First-principles data

Re2BaO6 (Pbam) was studied in r2SCAN, for the best-conducting or the mean polarisation, where its energy of the lowest plasmon for the best-conducting or the mean polarisation equals 2.58 eV.
Within r2SCAN, for the best-conducting or the mean polarisation, GaCaN (P4/nmm) (remark: above a zero of ε1 at 2.27 eV that is too damped to count) is found to have an energy of the lowest plasmon for the best-conducting or the mean polarisation of 12.57 eV.